Calculated properties

Ag2Ga2SeTe3 (space group C2) was studied in PET-OMAD-S (machine-learned potential), where its bulk modulus equals 48 GPa.
Within PET-MAD-S 1.6 (machine-learned potential), HfMo₂Si₂Zr (space group Cm, No. 8) is found to have a bulk modulus of 159 GPa.